DFT results

Task: estimate the DFT-r2SCAN result for MnBr3 in C2/m.
Answer: density 4.16 g/cm³, energy above competing phases -27 meV/atom and cohesive energy 2.76 eV/atom